DFT results

At the revPBE level, the (110) face of scandium tantalum gallium arsenide ScTaGa2As2 in F222 (6.6 Å thick film) shows an electronic density of states near the Fermi level (within about 0.2 eV) of 0.360 states/eV per atom.
At the PBEsol level, a two-dimensional crystal of copper tin oxide CuSnO2 in P4mm (2 layers thick) (remark: doubtful) shows an electronic density of states near the Fermi level (within about 0.2 eV) of 0.332 states/eV per atom.
According to PBE, a (110) surface slab of intermetallic NiAl (approximately 8 Å thick, with Mn on the outermost Al sites) has an electronic density of states near the Fermi level (within about 0.2 eV) of 0.624 states/eV per atom, a spin polarization P close to the Fermi level of -18.87 % and a maximum atom-resolved spin moment of 3.744 μB.
According to LDA, 1T-TaS2 has an electronic density of states near the Fermi level (within about 0.2 eV) of 0.452 states/eV per atom and an average Fermi velocity of 5.762 10⁵ m/s.